HSE06 + one-dimensional multiphonon theory gives a defect pair of phosphorus on the silicon site and hydrogen at an interstitial site in 4H-SiC (P63mc) (on the quasi-cubic site of Si, net spin 0 μB at charge +2 and 1 μB at charge +1, in a metastable form at charge +1) (remark: one charge is never the lowest (negative U); it has rearranged away from the named sites; the pair isn't bound at some charges; one vibration describes it poorly; from an extrapolated curve; near or past the s-wave limit, so it only shows fast capture; such values missed their lab check badly, and real capture can be far faster) a direct multiphonon capture cross-section at 300 K (electron capture at charge +2) of 1.7e-12 cm², a direct multiphonon capture cross-section at 150 K (electron capture at charge +2) of 3.4e-12 cm², a direct multiphonon capture cross-section at 450 K (electron capture at charge +2) of 1.1e-12 cm², a direct multiphonon capture coefficient at 300 K (electron capture at charge +2) of 3.3e-05 cm³/s and an activation energy of the capture cross-section near 300 K (electron capture at charge +2) of -0.03 eV.
LAK on r²SCAN geometries gives an O atom (bonded to 2 In and 2 Zn; 3.42 Å from the defect) at an O vacancy (charge +2; the missing O was bonded to 1 In and 3 Zn; nearest metals In at 2.1 Å, Zn at 2.3 Å, Zn at 2.7 Å, Zn at 3.1 Å and Zn at 3.2 Å) in amorphous In-Zn oxide (In:Zn = 1:3) (remark: such values missed their lab check; a learned potential made the glass) a quadrupole coupling C_Q of ¹⁷O of -1.54 MHz.
PBE0-D3(BJ) gives gaseous [GaCl2(OAc)]2 a dipole moment of 0.02 D, a HOMO energy of -9.04 eV, a calculated HOMO-LUMO gap of 7.24 eV, a zero-point energy of 291.4 kJ/mol, a standard entropy at 298 K of 601 J/(mol K) and a harmonic wavenumber of the strongest infrared band of 1638 cm-1.
RPBE//r²SCAN+rVV10 predicts that the reaction GeH2(g) + H* → GeH3* (insertion in a surface bond) at a surface Si atom at a step's edge on hydrogen-terminated Si(001)-2×1 surface with SB steps in the non-rebonded configuration (4.73 nm² cell) (remark: not checked against measurements) has an adsorption energy before reaction (negative if bound) of -0.29 eV and a reaction energy (from the separated reactants to the product) of -1.35 eV.
harmonic transition-state theory on r²SCAN+rVV10//rev-vdW-DF2 gives the SiH3CH3* fragmentation step giving CH3* + SiH3* on a NiSi(111) slab with an Ni/Si mixed termination (remark: the same calculation in rev-vdW-DF2 missed its lab check on barriers) a log10 of the forward rate constant in s⁻¹ (200 °C) of -1.9, a log10 of the forward rate constant in s⁻¹ (300 °C) of 0.5, a log10 of the forward rate constant in s⁻¹ (400 °C) of 2.1, a log10 of the backward rate constant in s⁻¹ (300 °C, per site at unit coverages) of -11.1 and a log10 of the reaction probability per collision from the gas (300 °C) of -10.9.
r²SCAN predicts that an aluminum-vacancy complex in hcp Ru (in the lowest form on its migration path) (remark: a rival form or path lies close; the same calculation in PBEsol missed its lab check) has a relaxation volume of -3.2 Å³.
ωB97M-V/SMD//B3LYP-D4 with no outer waters gives the aqueous conversion of [TiO(H3SiO4)(OH)2]⁻ (tetrahedral, singlet, ligand bound by 1 O, protonated at O ×3) to [Ti(H3SiO4)(OH)4(H2O)]⁻ (octahedral, singlet, ligand bound by 1 O, protonated at O ×3) (balanced by liquid water; ligand, in any protonation state: silicate) (remark: not checked against measurements) a standard Gibbs energy change at 25 °C of 25.6 kJ/mol.
PBEsol ΔSCF on HSE06 geometries gives a Si atom (bonded to 1 H at 1.46 Å, 1 O at 1.66 Å and 2 Si at 2.37 to 2.38 Å; bonded to the added H; 2.6 Å into the Si from the interface) at a regular Si-Si bond with added H and NH2 (charge 0; 0.4 Å into the Si from the interface) in a stack of SiO2/Si(001) (model 2) (remark: atoms' shifts narrowly missed their lab check; one small model of the interface; the frozen core made Si's shifts 12% too large in test molecules) a core-level Si 2p binding-energy shift (relative to the mean line inside the Si without the defect) of 0.84 eV, an initial-state part of the Si 2p shift (relative to the mean line inside the Si without the defect) of 0.31 eV and a final-state (screening) part of the Si 2p shift (relative to the mean line inside the Si without the defect) of 0.53 eV.